Calculated properties

Task: estimate the HSE06 hybrid DFT result for substitutional Cr on the Sn site in tetragonal rutile SnO2 (charge +2, spin 1, about C2v symmetry, nucleus: Sn with 6 O at 2.05 to 2.13 Å, 3.16 Å from the atom with the most spin, mean of 2 alike) (remark: the isotropic part lacks core polarization).
Answer: isotropic ¹¹⁹Sn hyperfine coupling a -200 MHz and axial ¹¹⁹Sn hyperfine coupling b (A∥ = a + 2b) -6.11 MHz